Computed values

Formula & Case & Theory & Remark & Result \\
\hline
a free-standing (111) film of 6 cation layers cut from cubic (fluorite, Fm-3m) CeO2 & 1×2 cell, bare, doped with 2 La for Ce and 1 O vacancy per 102 Å² cell, dopants in the outermost cation layer & r2SCAN+rVV10 & not checked against measurements; the k-mesh can miss a band edge & ionisation energy I for the face near the dopant sites 6.34 eV; ionization potential on the side away from the dopants 6.54 eV; electron affinity χ on the dopant side 4.29 eV; electron affinity Eea of the film face away from the dopants 4.49 eV; calculated energy gap (counting any surface states) 2.05 eV \\
non-crystalline In–Ga–Zn oxide with [In]:[Ga]:[Zn] = 2:1:3 & O atom (bonded to 1 In and 3 Zn; to 2 In and 2 Zn without the defect; 2.49 Å from the defect) at interstitial H (charge -1; as H on metal; nearest metals Zn at 1.7 Å, In at 1.8 Å, Zn at 2.7 Å, Zn at 2.8 Å and Zn at 3.0 Å) & HSE06 on r2SCAN geometries & such values missed their lab check; a learned potential made the glass; usually not the lowest form at this charge; includes a lasting rearrangement of the glass & NQCC C_Q for ¹⁷O -1.97 MHz \\